crystal	case	functional	remark	ε∞,⊥	ε∞ parallel to c
wurtzite Al0.67Sc0.33N with La on 16.7% of the cation sites	(0001) film at +3% biaxial strain, one quasi-random Al24Sc16La8N48 cell	r²SCAN	the same calculation in r2SCAN+rVV10 missed its lab check	5.80	5.99
Mg-Hf co-doped wurtzite GaN with 4.17% Mg and 4.17% Hf on the cation sites	stress-free, one quasi-random Ga44Mg2Hf2N48 cell	DFT-LDA	the same calculation in r2SCAN+rVV10 missed its lab check	5.72	5.91
Zn-Hf co-doped wurtzite AlN with 8.33% Zn and 8.33% Hf on the cation sites	(0001) film at +2% biaxial strain, one quasi-random Al40Zn4Hf4N48 cell	GGA-PBEsol	the same calculation in r2SCAN+rVV10 missed its lab check	5.07	5.39
Al0.75Sc0.25N (wurtzite), B content 8.33% of cation sites	(0001) film at +2% biaxial strain, one quasi-random Al32Sc12B4N48 cell	DFT-LDA	the same calculation in r2SCAN+rVV10 missed its lab check	5.33	5.57
wurtzite Ga0.75Sc0.25N with Lu on 4.17% of the cation sites	stress-free, one quasi-random Ga34Sc12Lu2N48 cell	HSE	the same calculation in r2SCAN+rVV10 missed its lab check	5.35	5.47
wurtzite AlN with Ga on 16.7% of the cation sites and La on 16.7% of the cation sites	stress-free, one quasi-random Al32Ga8La8N48 cell	r²SCAN+rVV10	this method missed its lab check	5.38	5.43
Al0.67Sc0.33N (wurtzite), Y content 16.7% of cation sites	(0001) film at -3% biaxial strain, one quasi-random Al24Sc16Y8N48 cell	r²SCAN+rVV10	this method missed its lab check	5.39	5.53
w-Al0.83Sc0.17N with 6.25% O on the anion sublattice and 2.08% compensating vacancies on the cation sublattice	stress-free, one quasi-random Al39Sc8N45O3 cell	GGA-PBEsol	the same calculation in r2SCAN+rVV10 missed its lab check	4.84	5.14
wurtzite GaN with La on 16.7% of the cation sites	(0001) film at +3% biaxial strain, one quasi-random Ga40La8N48 cell	r²SCAN+rVV10	this method missed its lab check	6.45	6.32
Al0.67Sc0.33N (wurtzite), Ga content 8.33% of cation sites	(0001) film at -1% biaxial strain, one quasi-random Al28Sc16Ga4N48 cell	DFT-LDA	the same calculation in r2SCAN+rVV10 missed its lab check	5.44	5.71
Mg-Hf co-doped wurtzite GaN with 16.7% Mg and 16.7% Hf on the cation sites	(0001) film at -2% biaxial strain, one quasi-random Ga32Mg8Hf8N48 cell	GGA-PBEsol	the same calculation in r2SCAN+rVV10 missed its lab check	6.03	6.30
arsenic-substituted AlN in the wurtzite structure at an anion-site concentration of 8.33%	stress-free, Al48N44As4 cell	r²SCAN	the same calculation in r2SCAN+rVV10 missed its lab check	4.66	4.99